DFT results

formula, space group, system, theory, mean atomic volume [Å^3/atom]
TiV3Pb2Ge2, P3m1, -, PET-OMat-S (machine-learned potential), 18.9
IrSbTe, P2₁3, +1% biaxial strain in the (111) plane, MACE-MPA-0+D3(BJ) (machine-learned potential), 22.2